According to r2SCAN+rVV10, RuIn3(101) grown on InGaAs2(100) [zincblende (110)] has an ideal work of separation of 1.37 J/m2, a minimum distance across the interface d_min of 2.62 Å and an interface dipole of -0.597 eV.
At the a dielectric-dependent hybrid + SOC level, β-Al1.5In0.5O3/β-Al0.75Ga1.25O3 on β-Ga2O3(010) (remark: this method failed a lab check: barrier for holes) shows a valence band step from β-Al0.75Ga1.25O3 to β-Al1.5In0.5O3 of -0.255 eV.
At the r2SCAN+rVV10 with HSE06 band edges level, AlGa3N4(010) [wurtzite (11-20)] covered by CuInS2(103) shows a valence band step from AlGa3N4 to CuInS2 of 1.29 eV and a conduction band step from AlGa3N4 to CuInS2 of -1.25 eV.
At the r2SCAN+rVV10 level, SrRuO3(010) grown on CuAu3(100) shows an ideal work of separation of 2.00 J/m2, a minimum distance across the interface d_min of 1.93 Å and a ΔΦ (SrRuO3 relative to CuAu3) of -0.0399 eV.
At the r2SCAN+rVV10 level, CoCr2O4(100) grown on BaO2(001) shows an ideal work of separation of 0.725 J/m2, a minimum distance across the interface d_min of 1.88 Å and an interface dipole of 1.33 eV.
At the r2SCAN+rVV10 with HSE06 band edges level, ZrNCl monolayer on an Al(111) electrode (remark: this method failed a lab check: a barrier's change between two contacts, against spectra) shows an electron Schottky barrier of 0.196 eV and a hole Schottky barrier of 2.69 eV.
According to r2SCAN+rVV10, Li(100) grown on Pd2Ge(10-11), fit 2 has an ideal work of separation of 2.24 J/m2, a minimum distance across the interface d_min of 2.46 Å and a ΔΦ (Li relative to Pd2Ge) of -1.47 eV.
At the r2SCAN+rVV10 level, P63/mmc Ru2B3(10-10) on I-42d ZnGeAs2(101) shows a minimum distance across the interface d_min of 2.03 Å and an interface dipole of 0.655 eV.
At the r2SCAN+rVV10 with HSE06 band edges level, I4/mmm Ba2SnO4(001) on F-43m SiC(100), fit 2 shows a valence band step from SiC to Ba2SnO4 of -2.91 eV and a conduction band step from SiC to Ba2SnO4 of -0.715 eV.
At the r2SCAN+rVV10 level, P63/mmc MoS2(0001) on F-43m CdTe(111)B shows an ideal work of separation of 0.343 J/m2, a minimum distance across the interface d_min of 2.98 Å and an interface dipole of -0.235 eV.
According to r2SCAN+rVV10, NbRu(101) grown on Tl(0001) has an ideal work of separation of 2.02 J/m2, a minimum distance across the interface d_min of 2.78 Å and a ΔΦ (NbRu relative to Tl) of 0.711 eV.
According to r2SCAN+rVV10, R-3 CrGeTe3(0001) on P-3m1 CaZn2P2(0001) has an ideal work of separation of 0.535 J/m2, a minimum distance across the interface d_min of 2.85 Å and an interface dipole of -0.00171 eV.
At the r2SCAN+rVV10 level, Ni(001) on TiO2(100) (rutile structure) shows an equilibrium interface separation deq of 1.46 Å.
According to r2SCAN+rVV10, cubic LaAlO3(110) grown on cubic ZnS(110) has an ideal work of separation of 1.38 J/m2, a minimum distance across the interface d_min of 1.99 Å and an interface dipole of -1.49 eV.
At the r2SCAN+rVV10 level, SrNbO3(010) grown on MoSe2(0001) (remark: this method failed a lab check: work of separation) shows an ideal work of separation of 1.04 J/m2.
According to r2SCAN+rVV10, Re(0001) grown on SrO2(001) (remark: this method failed a lab check: work of separation) has an ideal work of separation of 5.02 J/m2.